Simulation summary

formula	symmetry	system	functional	remark	result	observed
Zr4FeN2	Cmcm	spins alternating (001) planes	SOGGA	doubtful	maximum atom-resolved spin moment 0.000 μB	-
AgAu₂Pb	Cmc2₁	-2.25% biaxial strain in the (100) plane	HSE06	-	average volume per atom 21.0 Å^3/atom	-
Pd₄Cu₃Ge	I4/mmm	-	MACE-MPA-0 (machine-learned potential)	-	wavenumber of the lowest-lying optical phonon at the Brillouin zone centre (negative if imaginary) 81.49 cm-1	-
H₄PbAsCl₃	R3	-	PET-MAD-S 1.6+D3(BJ) (machine-learned potential)	-	formation energy -0.57 eV per atom	-
AuS₂I	C222₁	-	LDA	-	calculated band gap 0.60 eV	-
KAlSeTe	Cc	-	LAK	-	calculated band gap 3.27 eV	-
YWF6	Fm-3m	-	PBEsol	-	bulk modulus B_0 94 GPa	-
In₂Al₃As₄Bi	I-4m2	-	PBEsol	-	average volume per atom 26.6 Å^3/atom	-
LiNiC₂O₆	R-3	-	PBEsol	without LO-TO splitting	highest Γ-point phonon frequency 1376 cm-1	-
Mo₃CAs	Cmcm	+1% biaxial strain in the (001) plane	PBEsol	-	average volume per atom 13.5 Å^3/atom	-
VPd₅Te	P4/mmm	-	OFR2	-	net spin moment 0.00 μ_B/atom	-
TaNi₂B₄	Immm	at 3 GPa	SOGGA	-	calculated band gap 0.00 eV	-
SrPbBi₂	P4/mmm	on the lattice of SrGaBi2	TM	-	density of states within about 0.2 eV of the Fermi energy 0.597 states/eV per atom; mean magnitude of the group velocity on the Fermi surface 7.255 10⁵ m/s	-
HfTa₂Fe₃	P4/mmm	-	r2SCAN	-	elastic stiffness coefficient c13 115.8 GPa; elastic stiffness coefficient c33 313.8 GPa; elastic stiffness coefficient c44 76.39 GPa; maximum atom-resolved spin moment 1.490 μB; ν_H 0.299; polycrystalline P-wave velocity 4.754 km/s	-
body-centered tetragonal In	-	-	PBEsol+SOC	-	density of states within about 0.2 eV of the Fermi energy 0.454 states/eV per atom; mean magnitude of the group velocity on the Fermi surface 14.85 10⁵ m/s	-
Sn2Ge2SeTe3	Cm	-	PET-OMAD-S (machine-learned potential)	-	average volume per atom 27.5 Å^3/atom	-
Ti₂Cu₃	P4/nmm	+3.6% biaxial strain in the (001) plane, other dimensions held	MACE-MPA-0 (machine-learned potential)	-	total energy per atom referenced to zero strain 31.60 meV/atom; ⟨σ_∥⟩ (tension positive) 9.352 GPa	-
Fe2PbSi	P4/mmm	-	MACE-MPA-0 (machine-learned potential)	-	formation energy 0.22 eV per atom	-
BaPbTiNbO₆	I4/mmm	at 4.5 GPa	r2SCAN	-	length of lattice vector a 5.654 angstrom; cell parameter along the c axis 15.99 angstrom; crystallographic density D_x 7.555 g/cc; mean nearest-neighbour distance 2.143 angstrom; shortest O–X distance (X in the first shell) 1.985 angstrom; maximum first-shell bond length around oxygen 2.012 angstrom	-
NbS2	R-3m	-	PET-MAD-S 1.6 (machine-learned potential)	doubtful: it includes the strain energy of another functional's geometry	formation energy -1.20 eV per atom	NbS2 (phase not stated): formation enthalpy = -356 kJ/mol (298.15 K)
WCu₇	Fm-3m	on the lattice of WRh7	r2SCAN	-	mean nearest-neighbour distance 2.703 angstrom; average of the 12 shortest interatomic distances from the Cu site 2.703 angstrom	-
ZrTi₅S₈	Cmmm	-1.5% uniaxial strain along [001]	PBEsol	doubtful	total energy per atom referenced to zero strain 1.939 meV/atom	-
PuRu₂Si₂	Fmmm	+2.4% biaxial strain in the (001) plane	PBEsol	not the ground state	length of lattice vector a 5.925 angstrom; b-axis lattice constant 5.947 angstrom; cell parameter along the c axis 9.447 angstrom; crystallographic density D_x 10.02 g/cc; mean nearest-neighbour distance 2.538 angstrom; shortest Pu–X distance (X in the first shell) 3.160 angstrom	-
Ti₆PdIn	Pm-3	at 1.5 GPa	r2SCAN	-	density of states within about 0.2 eV of the Fermi energy 1.141 states/eV per atom	-